| Formula | Symmetry | Method | Result |
|---|---|---|---|
| cesium silver phosphide (Cs$_3$Ag$_3$P$_2$) | R$\bar{3}$m, rhombohedral | HSE06 hybrid DFT | computed E$_g$^dir 2.14 eV |
| Cs2CrGeCl6 | I4/mmm | r²SCAN+U+rVV10 | magnetization M 0.00 μ_B/atom |